single W atom on suspended single-layer 1H-WSe2 with one V_Se in the top face by r²SCAN+rVV10 (remark: this method missed its lab check) → adsorption energy at the most stable site, relative to the isolated atom (positive = bound) 4.79 eV, relative energy of the permeation transition state (reference: isolated atom) -0.91 eV, energy change on moving one W atom from the bulk to its most stable site 3.57 eV, transition-state energy for passing through the sheet, relative to bulk W 7.45 eV, most favourable site energy, adatom on the perfect sheet taken as zero -3.61 eV, ΔETS for passing through the sheet (ref. adatom on pristine sheet) 0.28 eV
Al (Fm-3m), Co-O pair (Co on Al's site and interstitial O), 108-site supercell, 2.10 Å apart, sharing no host neighbours, O beside 3 Al by r²SCAN (remark: not checked against measurements; too high if the lone guest has a lower state with a moment) → Eb (positive if bound) -0.332 eV
one Ni atom on unsupported monolayer 1H-MoS2 with a 21.8° tilt boundary of pentagon-heptagon pairs, Mo-Mo bonded by r²SCAN+rVV10 (remark: this method missed its lab check) → adsorption energy at the most stable site, relative to the isolated atom (positive = bound) 4.79 eV, relative energy of the permeation transition state (reference: isolated atom) -3.82 eV, energy change on moving one Ni atom from the bulk to its most stable site 0.05 eV, transition-state energy for passing through the sheet, relative to bulk Ni 1.03 eV, most favourable site energy, adatom on the perfect sheet taken as zero -1.52 eV, ΔETS for passing through the sheet (ref. adatom on pristine sheet) -0.55 eV
one Ru atom on a perfect, vacancy-free 1T-PtS2 ML sheet (freestanding) by r²SCAN+rVV10 (remark: this method missed its lab check; may not be converged) → adsorption energy at the most stable site, relative to the isolated atom (positive = bound) 3.88 eV, relative energy of the permeation transition state (reference: isolated atom) -1.75 eV, energy change on moving one Ru atom from the bulk to its most stable site 2.79 eV, transition-state energy for passing through the sheet, relative to bulk Ru 4.92 eV
Mo/1T-TiS2 monolayer with one upper-face S monovacancy (one Mo atom, no substrate) by HSE06+rVV10 on r²SCAN+rVV10 geometries (remark: the same calculation in r2SCAN+rVV10 missed its lab check) → adsorption energy at the most stable site, relative to the isolated atom (positive = bound) 4.01 eV, relative energy of the permeation transition state (reference: isolated atom) -2.36 eV, most favourable site energy, adatom on the perfect sheet taken as zero -0.14 eV, ΔETS for passing through the sheet (ref. adatom on pristine sheet) 1.51 eV
Cu (Fm-3m), pair of substitutional silver (replacing copper) and interstitial carbon atoms, cell with 108 lattice sites, defect–defect distance 3.06 Å, 3 bridging host atoms, C 6-fold coordinated to Cu by r²SCAN (remark: not checked against measurements) → Eb (positive if bound) 0.090 eV
single Cd atom on suspended single-layer 1H-TaS2 with one V_S in the top face by rev-vdW-DF2 (remark: the same calculation in r2SCAN+rVV10 missed its lab check) → adsorption energy at the most stable site, relative to the isolated atom (positive = bound) 1.03 eV, relative energy of the permeation transition state (reference: isolated atom) 3.07 eV, energy change on moving one Cd atom from the bulk to its most stable site -0.19 eV, transition-state energy for passing through the sheet, relative to bulk Cd 3.91 eV, most favourable site energy, adatom on the perfect sheet taken as zero -0.52 eV, ΔETS for passing through the sheet (ref. adatom on pristine sheet) 3.59 eV
single Pb atom on freestanding pristine monolayer 1H-MoTe2 by RPBE on r²SCAN+rVV10 geometries (remark: the same calculation in r2SCAN+rVV10 missed its lab check) → adsorption energy at the most stable site, relative to the isolated atom (positive = bound) 0.66 eV, relative energy of the permeation transition state (reference: isolated atom) 3.39 eV
single Cs atom on freestanding 1H-WSe2 monolayer with an Se divacancy formed by removing the top and bottom Se atoms of one column by r²SCAN+rVV10 (remark: this method missed its lab check) → adsorption energy at the most stable site, relative to the isolated atom (positive = bound) 2.67 eV, relative energy of the permeation transition state (reference: isolated atom) 3.69 eV, energy change on moving one Cs atom from the bulk to its most stable site -1.89 eV, transition-state energy for passing through the sheet, relative to bulk Cs 4.47 eV, most favourable site energy, adatom on the perfect sheet taken as zero -1.21 eV, ΔETS for passing through the sheet (ref. adatom on pristine sheet) 5.15 eV
one Na adatom on defective free-standing monolayer 1T-PtSe2 (one Pt vacancy) by rev-vdW-DF2 on r²SCAN+rVV10 geometries (remark: the same calculation in r2SCAN+rVV10 missed its lab check; a much deeper state that heals the lattice may be missing) → adsorption energy at the most stable site, relative to the isolated atom (positive = bound) 2.22 eV, most favourable site energy, adatom on the perfect sheet taken as zero -0.72 eV
one F atom on free-standing monolayer h-BN with a single B vacancy by rev-vdW-DF2 on r²SCAN+rVV10 geometries (remark: barely checked against measurements; a lower state that displaces an atom of the sheet isn't counted) → adsorption energy at the most favorable site (isolated-atom reference, positive if exothermic) 3.24 eV, energy relative to ½ F2 (at its deepest site) -2.06 eV, energy relative to an adatom on the pristine sheet (at its deepest site) -1.16 eV
one Ru atom on free-standing monolayer 1H-MoS2 with one S vacancy in the upper face, at 4% biaxial tension by rev-vdW-DF2 on r²SCAN+rVV10 geometries (remark: the same calculation in r2SCAN+rVV10 missed its lab check) → adsorption energy at the most stable site, relative to the isolated atom (positive = bound) 5.29 eV, relative energy of the permeation transition state (reference: isolated atom) -3.03 eV, most favourable site energy, adatom on the perfect sheet taken as zero -1.88 eV, ΔETS for passing through the sheet (ref. adatom on pristine sheet) 0.37 eV
one Ga atom on free-standing graphene with a divacancy whose 4 rim atoms are replaced by N by r²SCAN+rVV10 (remark: this method missed its lab check) → adsorption energy at the most stable site, relative to the isolated atom (positive = bound) 5.36 eV, energy change on moving one Ga atom from the bulk to its most stable site -2.33 eV, most favourable site energy, adatom on the perfect sheet taken as zero -4.37 eV
one Au atom on free-standing monolayer h-BN with a 21.8° tilt boundary of pentagons and heptagons, with N-N bonds by HSE06+rVV10 on r²SCAN+rVV10 geometries (remark: the same calculation in r2SCAN+rVV10 missed its lab check) → adsorption energy at the most stable site, relative to the isolated atom (positive = bound) 0.37 eV, relative energy of the permeation transition state (reference: isolated atom) 3.84 eV, most favourable site energy, adatom on the perfect sheet taken as zero -0.05 eV, ΔETS for passing through the sheet (ref. adatom on pristine sheet) 4.16 eV
isolated Al atom on suspended defect-free single-layer 2H-WSe2, strained 4% biaxially in tension by r²SCAN+rVV10 (remark: this method missed its lab check) → adsorption energy at the most stable site, relative to the isolated atom (positive = bound) 1.71 eV, relative energy of the permeation transition state (reference: isolated atom) -0.04 eV, energy change on moving one Al atom from the bulk to its most stable site 2.02 eV, transition-state energy for passing through the sheet, relative to bulk Al 3.69 eV
one Al adatom on unsupported monolayer graphene bearing a divacancy in the 555-777 configuration by r²SCAN+rVV10 (remark: this method missed its lab check) → adsorption energy at the most stable site, relative to the isolated atom (positive = bound) 2.61 eV, relative energy of the permeation transition state (reference: isolated atom) 1.37 eV, energy change on moving one Al atom from the bulk to its most stable site 1.13 eV, transition-state energy for passing through the sheet, relative to bulk Al 5.11 eV, most favourable site energy, adatom on the perfect sheet taken as zero -1.53 eV, ΔETS for passing through the sheet (ref. adatom on pristine sheet) 2.45 eV